With PBEsol on HSE06 geometries, we obtain for Os on Al's site in alpha-Al2O3 (space group R-3c) (charge 0, spin 1/2, about C3 symmetry, nucleus: Al with 6 O at 1.85 to 1.99 Å, 3.55 Å from the atom with the most spin, mean of 3 alike) (remark: the isotropic part lacks core polarization) an isotropic hyperfine parameter a for ²⁷Al of 4.16 MHz and a b(²⁷Al) = (A_∥ − A_iso)/2 of 0.75 MHz. With DD-PBE0 on HSE06 geometries, we obtain for the O_N–S_N complex in 2H-AlN (charge +1, spin 1/2, about C1 symmetry, nucleus: Al with 2 N at 1.86 to 1.87 Å, 1 O at 1.97 Å and 1 S at 2.28 Å, with the most spin) (remark: this charge is never the stable one; the isotropic part lacks core polarization) an isotropic hyperfine parameter a for ²⁷Al of 412 MHz and a b(²⁷Al) = (A_∥ − A_iso)/2 of 30.2 MHz.